The 24 In atoms in amorphous InGaZnO4 (defect-free, quenched sample 3) was studied in r2SCAN (remark: not checked against measurements; a learned potential made the glass), where its mean initial-state In 1s binding-energy shift (of the 12 bonded to 5 O, relative to the mean of all) equals 0.07 eV and its mean initial-state In 1s binding-energy shift (of the 12 bonded to 6 O, relative to the mean of all) equals -0.07 eV.